A vacancy of O next to a vacancy of O in cubic Y2O3 in Ia-3 (charge +1, spin 1/2, about C2 symmetry, nucleus: Y with 4 O at 2.23 to 2.24 Å, with the most spin) was studied in hybrid DFT (HSE06) (remark: hardly checked against measurements for such a metal; the orbital term is left out, and may be large; the isotropic part lacks core polarization), where its ⁸⁹Y hyperfine A-tensor eigenvalue of smallest magnitude equals 4.35 MHz, its ⁸⁹Y HFC principal value (middle in magnitude) equals 22.1 MHz and its largest-magnitude principal value of the ⁸⁹Y hyperfine tensor equals 24.2 MHz.